Simulation summary

transition state for diffusion of F into the Mo/Si-terminated tetragonal MoSi2(110) surface, the most weakly bound atom of an adsorbed layer of 9.3 F atoms/nm² (5 per cell), with the others left on the surface, between its most stable site on the surface and that 2.15 to 4.3 Å deep | rev-vdW-DF2 (remark: the saddle leads to a state with another adatom moved) | height h of F above the top atoms of the bare surface: -2.86 Å | F–Si nearest-neighbour distance: 1.79 Å | F–Mo nearest-neighbour distance: 2.15 Å | d(F–F) to the nearest other atom of the adlayer: 5.00 Å | q_Bader(F): -0.93 e